crystal; case; method; remark; ⁷¹Ga quadrupole coupling C_Q (eQV_zz/h) [MHz]; EFG tensor asymmetry
a-InGaZnO4 (cooling rate 270 K/ps); "Ga atom (bonded to 4 O; 3.32 Å from the defect) at an O vacancy holding two H (charge +2; as one H on metal and a hydroxyl; the missing O was bonded to 3 Zn; nearest metals Zn at 1.8 Å, Zn at 2.2 Å, Zn at 2.5 Å, Zn at 3.2 Å and In at 3.7 Å)"; DFT-r2SCAN; "such values missed their lab check; a learned potential made the glass"; 15.8; 0.59